Simulation summary

Task: estimate the rMS-RPBEl result for Na$_2$MgH$_4$ [I4/mmm] (remark: doubtful).
Answer: mean electron mass 0.49 electron masses

Q: What does HSE06+D3 give for C$_4$H$_4$N$_8$O$_2$ [P2$_1$/c] (under uniaxial strain of -1.2% in the [001] direction)?
A: The mean electron mass is 4.86 electron masses.

Task: estimate the GGA-PBEsol result for B4N3P [Amm2] (remark: doubtful: the gap is so narrow that the bands may be inverted).
Answer: mean electron mass 0.28 electron masses

Task: estimate the rVV10 result for C9H7N5 [P-1] (at 1.5 GPa).
Answer: mean electron mass 2.63 electron masses

Task: estimate the r2SCAN+D3(BJ) result for CO$_2$-III.
Answer: mean electron mass 0.71 electron masses

Q: What does GGA-PBEsol give for InNbO$_4$ [P2/c]?
A: The mean electron mass is 1.09 electron masses.

Task: estimate the GAM result for C$_3$H$_5$N$_9$ [P$\bar{1}$] (under 3 GPa pressure).
Answer: mean electron mass 1.86 electron masses

Q: What does TPSS give for Ba$_2$SrTi$_3$O$_9$ [Cm] (+4.5% shear deformation between [001] and [100])?
A: The mean electron mass is 0.88 electron masses.